formula  case  functional  result
gaseous MgI⁺  singlet, cation of: magnesium monoiodide  ωB97X-D3(BJ)  magnesium–iodine distance 2.426 Å
gaseous MgI(NH2)  name: amidoiodomagnesium  ωB97X-D3(BJ)  magnesium–iodine distance 2.516 Å; magnesium–nitrogen distance 1.879 Å; bond angle ∠(I–Mg–N) 180 °